## solid Ta(C5Me5)(C7H7) (C7H7 has SMILES C1=CC=C[CH-]C=C1), molecular crystal, space group Pnma, 4 formula units per primitive cell, an ordered model of a disordered crystal
rev-vdW-DF2 results
remark: this method missed its lab check on differences between like compounds; this functional's sublimation energies depend on the pseudopotentials
energy change on relaxing an isolated molecule from its crystal geometry: -2.6 kJ/mol